Calculated properties

MgSn₅O₆ [Pm, No. 6], nanosheet, 1 layer by PBE+D3(BJ) => cleavage energy 0.48 J/m²
Bi₂Sb₂SeTe₅ [Pm, No. 6], nanosheet, 1 layer by r²SCAN+D3(BJ) => cleavage energy 0.32 J/m²
In2TeSe [P63mc], sheet, 1 layer by PBEsol+D3 => cleavage energy 0.38 J/m²
HfZrSe₂Te₂ [P2/m, No. 10], nanosheet, 1 layer by rVV10 => cleavage energy 0.40 J/m²
Sb₂SSeTe [R3m, No. 160], nanosheet, 3 layers by PET-MAD-S 1.6+D3(BJ) (machine-learned potential) => cleavage energy 0.36 J/m²
BiSbSeTe₂ [R3m, No. 160], nanosheet, 3 layers by MACE-MPA-0+D3(BJ) (machine-learned potential) => cleavage energy 0.44 J/m²
GeSb2Se4 [R3m], sheet, 1 layer by LDA => cleavage energy 0.45 J/m²
CdGeI₄ [Pm, No. 6], nanosheet, 3 layers by PBE+D3(BJ) => cleavage energy 0.22 J/m²
CuSnO₂ [P4mm, No. 99], nanosheet, 3 layers by PBE+D3(BJ) (remark: doubtful) => cleavage energy 0.48 J/m²
PbSnS₂ [P2₁/m, No. 11], nanosheet, 2 layers by rev-vdW-DF2 => cleavage energy 0.45 J/m²
GeAsSe [Pnna, No. 52], nanosheet, 3 layers by PBE+D3(BJ) => cleavage energy 0.38 J/m²
ZrSnSe4 [C2/m], sheet, 1 layer by PBE+D3(BJ) => cleavage energy 0.38 J/m²